Simulation summary

Calculations on a neutral missing As atom (site 1 of 4) in Ga$_{5}$Al$_{2}$As$_{7}$ (I$\bar{4}$m2) (28-atom simulation cell) with GGA-PBEsol yield a mean outward shift of the defect site's first shell of neighbours of -0.169 Å and a largest shift of a host atom of 1.018 Å.